| formula | space group | functional | remark | unit-cell parameter a [angstrom] | unit-cell parameter b [angstrom] | length of lattice vector c [angstrom] | β angle [deg] |
|---|---|---|---|---|---|---|---|
| monoclinic Tl2BiP2S7 | C2/c | B3LYP | it relaxed far from the starting structure | 24.211 | 7.007 | 20.071 | 119.72 |